Simulation summary

When nickel aluminum silicide (Ni2AlSi3) (space group C222_1, No. 20) is calculated with MS1, the density of states within about 0.4 eV of the Fermi level is 0.191 states/eV per atom.